Simulation summary

Task: estimate the DFT-r2SCAN result for tetragonal Ca₂Ag₄InGa₃ (P4̄m2).
Answer: states at the Fermi level 0.45 per eV per atom

Q: What does DFT-r2SCAN give for trigonal Hf₃TiIn₂C₂ (P3m1)?
A: The nearest neighbours (Ti–C) is 2.17 Å, the nearest neighbours (Hf–C) is 2.25 Å, the nearest neighbours (Ti–In) is 3.03 Å and the nearest neighbours (Hf–In) is 3.13 Å.

Q: What does r2SCAN+rVV10 give for orthorhombic Li₂S₂O₆·2H₂O (Pnma)?
A: The mean Bader basin volume (Li) is 3.2 Å³, the mean Bader basin volume (H) is 1.8 Å³, the mean Bader basin volume (S) is 5.4 Å³ and the mean Bader basin volume (O) is 15.7 Å³.

Q: What does DFT-r2SCAN give for Tl2U3HfO12 (R-3m)?
A: The electron mass (in the ab plane) is 12 m_e and the electron mass (along c) is 21 m_e.

Q: What does r2SCAN + spin-orbit coupling give for tetragonal Tl₂HgSnSe₄ (I4̄2m)?
A: The valence spin splitting is 0.00 meV and the conduction spin splitting is 0.00 meV.

Q: What does DFT-r2SCAN give for trigonal TiMnAs₂ (P3̄m1)?
A: The absorption of a small sphere in water (400 to 700 nm) is 16 μm²/μm³ and the absorption of a small sphere in water (700 to 1350 nm) is 6.3 μm²/μm³.

Task: estimate the DFT-r2SCAN result for ZnBeSe2 (I-42d).
Answer: bulk over shear modulus 1.74, longitudinal sound speed 5.11 km/s, transverse sound speed 2.91 km/s, mean sound speed 3.24 km/s, Debye temperature 356 K and minimum lattice thermal conductivity 0.83 W/(m K)

Task: estimate the DFT-r2SCAN result for orthorhombic BaPtPuS₃ (Cmcm).
Answer: electron density of states mass 13 m_e, effective density of conduction states at 300 K 1.2e+21 per cm³, distance to the next conduction band of its spin 0.06 eV, hole mass 2.1 m_e, hole density of states mass 4.0 m_e and effective density of valence states at 300 K 2e+20 per cm³